Calculations on Y2SrTiO6 (space group R32) with PBEsol yield an average volume per atom of 14.5 Å3/atom. With rev-vdW-DF2, we obtain for S2Se2SnV (space group P3m1, #156) (-1.6% isotropic strain within the (0001) plane) an average volume per atom of 21.4 Å3/atom.